Computed values

Calculations on a Hf atom (bonded to 3 N and C, and to 2 O of the surface) of intact adsorbed HfCp(NMe2)3 on β-Ga2O3 (010) surface without adsorbates (adsorbate coverage of 0.73 per nm²) with PBEsol ΔSCF on r2SCAN+rVV10 geometries (remark: its lab check passed, but had no case like this; the surface is metastable, as it has a lower form; partly dissociated, with a bond stretched by over 18%; its calibration, in a metal, may not carry over; a bond of the surface opens; less sure for a transition metal in a compound) yield an E_B(Hf 4f7/2) (adsorbate-free surface E_vac = 0, calibrated to one experimental line) of 22.16 eV.

Calculations on the La(Zr)-Y(Zr) associate in HfZrO4 (Pc, no. 7) (ferroelectric orthorhombic phase with alternating (001) planes of Hf and Zr, q = 0) with DFT (r2SCAN) (remark: such values missed their lab check, which had only other elements) yield a Hf 4f XPS binding energy shift from the pristine host (initial-state approximation, one atom 4.7 Å away from the defect center) of 0.26 eV.